{"compound": "Si(110) surface with all other sites capped by H", "system": "band of the bend of SiH bonded to Ge and two Si (2 modes per cell) at the reacting site before the step SiH2Cl* → SiH* + HCl(g) (at two bonded surface atoms (Ge-SiH2Cl and Ge-H)), 1.3 nm² cell", "method": "PBEsol", "remark": "not checked against measurements; rough, from few k-points", "infrared band strength per cell, summed over the two in-plane axes [km/mol]": 470}
{"compound": "Ta adatom on bare TiN(100)", "method": "transition-state theory on r2SCAN+rVV10", "remark": "this method missed its lab check on barriers; the program warned about an electronic state", "rate constant k_hop(25 °C) per path, easiest direction [s⁻¹]": 13000, "rate constant k_hop(100 °C) per path, easiest direction [s⁻¹]": 530000, "rate constant k_hop(250 °C) per path, easiest direction [s⁻¹]": 3.8e+07, "rate constant k_hop(400 °C) per path, easiest direction [s⁻¹]": 4e+08}
{"compound": "amorphous Al2O3 slab terminated by 7.2 F per nm²", "system": "reaction F* + HfCl4 → Cl* + HfFCl3, 1.11 nm² cell", "method": "rev-vdW-DF2//r2SCAN+rVV10", "remark": "not checked against measurements; one patch of a glass that a learned potential made; other bonds change too; the slab has a lower form", "ΔE_r for forming the adsorbed products from the non-interacting reactants [eV]": -1.30, "overall reaction energy, separated reactants to separated products [eV]": 0.02, "desorption energy of the gaseous by-product [eV]": 1.32}
{"compound": "zinc-blende GaAs", "space_group": "F-43m", "system": "Cl on As's site, charge +2, no free-carrier scattering, 1e20 defects/cm³", "method": "PBEsol (partly with r2SCAN force constants) + T-matrix and Boltzmann transport", "remark": "the same calculation in r2SCAN missed its lab check on dopants that give free carriers; the defect's scattering is probably a little low", "⟨τ_ph-def⁻¹⟩ at 0.5 THz [ns⁻¹]": 0.16, "⟨τ_ph-def⁻¹⟩ at 1 THz [ns⁻¹]": 3.7, "⟨τ_ph-def⁻¹⟩ at 1.5 THz [ns⁻¹]": 57, "⟨τ_ph-def⁻¹⟩ at 2 THz [ns⁻¹]": 46, "⟨τ_ph-def⁻¹⟩ at 3 THz [ns⁻¹]": 67, "⟨τ_ph-def⁻¹⟩ at 4 THz [ns⁻¹]": 110}
{"compound": "amorphous InGaZnO4 of low density (4.75 g/cm³)", "system": "O atom (bonded to 1 In and 2 Zn at 1.91 to 2.09 Å), defect-free, quenched sample 2", "method": "r2SCAN with semicore states", "remark": "such values missed their lab check; a learned potential made the glass", "oxygen-17 quadrupolar coupling C_Q [MHz]": 5.15}
{"compound": "Hf0.5Zr0.5O2 in the tetragonal P42/nmc structure with Al replacing 6.25% of the cations, charge-balanced by vacancies on 1.56% of the O sites", "system": "clamped to the polar phase's (001) plane at 0% biaxial strain, in its own lowest orientation, one quasi-random Hf15Zr15Al2O63 cell", "method": "LDA", "remark": "the same calculation in r2SCAN+rVV10 missed its lab check; the tetragonal cell is distorted, and is tetragonal only on average; functionals disagree widely", "mean static relative permittivity at constant strain": 51.5, "zero-frequency out-of-plane permittivity, strain-clamped, with in-plane fourfold axis": 50.6, "minimum principal value of the static relative permittivity tensor at fixed strain": 19.5, "intermediate principal static κ at fixed strain": 49.3, "maximum principal static dielectric constant, strain-clamped": 85.6}
{"compound": "bare RuAl(110)", "system": "C atom (bonded to 2 H, N and C) of intact adsorbed HNEtMe, coverage 1.00 per nm²", "method": "r2SCAN+rVV10", "shortest C-H bond distance [Å]": 1.09, "distance from C to its farthest bonded H neighbor [Å]": 1.10, "d_C-N [Å]": 1.48, "bonded C–C distance [Å]": 1.51, "height above the topmost non-hydrogen atom of the adsorbate-free surface [Å]": 3.2}
{"compound": "ScCl3 on the Al-precovered (16.4 atoms nm⁻²), Al/Sc-terminated Al3Sc(111) surface", "system": "1.16 nm² cell", "method": "optB88-vdW//rev-vdW-DF2", "remark": "the same calculation in rev-vdW-DF2 missed its lab check on clean surfaces; the surface itself rearranges", "adsorption energy (negative values indicate binding) [eV]": -2.96, "weakening of adsorption relative to the clean surface (positive if weaker) [eV]": 0.10}
{"compound": "the reaction 31/2 [NiCl2]2(g) + 7 H2(g) + 12 SiH4(g) → Ni31Si12(s) + 62 HCl(g)", "method": "RPBE//rev-vdW-DF2", "remark": "this method missed its lab check, putting depositions too far uphill", "ΔE_rxn (electronic) [eV]": -39.38, "free energy change of the reaction at 200 °C, 1 bar of each gas [eV]": -51.38, "free energy change of the reaction at 300 °C, 1 bar of each gas [eV]": -53.80, "free energy change of the reaction at 400 °C, 1 bar of each gas [eV]": -56.25}
{"compound": "4H-carborundum", "space_group": "P63mc, #186", "system": "Ga substituting for C (GaC), 4H polytype, hexagonal (h) C site, charge -1, no free-carrier scattering, 1e20 defects/cm³", "method": "PBEsol (partly with r2SCAN force constants) + T-matrix and Boltzmann transport", "remark": "the same calculation in r2SCAN missed its lab check on dopants that give free carriers; the defect's scattering is probably a little low", "lattice thermal conductivity perpendicular to the c axis at room temperature [W/(m·K)]": 166, "phonon thermal conductivity parallel to the c-axis at room temperature [W/(m·K)]": 150}
{"compound": "CoSi (cobalt monosilicide)", "space_group": "P213, #198", "system": "isolated 0.66 nm thick (100) slab, 12 atomic layers, both faces Co/Si-terminated and cut 0.87 Å above the next Co/Si layer, with 5.2 O atoms/nm² adsorbed in an ordered layer on the top face, 300 K, current along the less conductive in-plane <100> axis", "method": "PBEsol on rescaled r2SCAN geometries", "remark": "not checked against measurements; for the clean film: functionals differ widely on its moments", "fraction of the adsorbate-free film's ballistic conductance along the same lattice direction": 0.734}
{"compound": "interstitial C near the interface of SiO2 on 4H-SiC(1-100)", "system": "0.1 Å into the amorphous SiO2 from interface 1, bonded to 1 C + 1 O + 1 Si at charge +2, bonded to 1 C + 3 Si at charge -2", "method": "HISS", "remark": "one site in one model; includes a wider rearrangement of the stack; the same calculation in HSE06 missed its lab check", "(+2/0) charge transition level above the VBM of 4H-SiC [eV]": 1.21, "(0/-1) charge transition level above the VBM of 4H-SiC [eV]": 3.19}
{"compound": "reaction Mo(PhMe)* + O* → Mo* + cyclo[C(CH3)(O)CHCHCHCHCH]* on Mo(110)", "method": "rev-vdW-DF2", "remark": "this method puts whole depositions too far uphill", "reaction energy with each species adsorbed separately [eV]": 1.76}
{"compound": "quartz (silicon(IV) oxide)", "space_group": "P3221, #154", "system": "Y substituting for Si (YSi), with the pure elements as reservoirs", "method": "rev-vdW-DF2 with HSE06 band edges", "remark": "not converged with the cell's size; not checked against measurements", "formation energy (E_F = E_g/2) [eV]": 0.51, "energetically most favorable charge state, Fermi level halfway between VBM and CBM [e]": -1}
{"compound": "gaseous Ru(PMe3)", "system": "name: (trimethylphosphine)ruthenium", "method": "ωB97M-V without VV10//ωB97X-D3(BJ)", "μ [D]": 0.97}
{"compound": "reaction 15 AlH3(N(CH3)3)(g) + 2 IrF6(g) → Ir2Al9(s) + 6 AlHF2(g) + 15 N(CH3)3(g) + 39/2 H2(g)", "method": "CCSD(T) with measured sublimation enthalpies and rev-vdW-DF2's formation energy of the solid", "298 K reaction enthalpy [eV]": -33.71}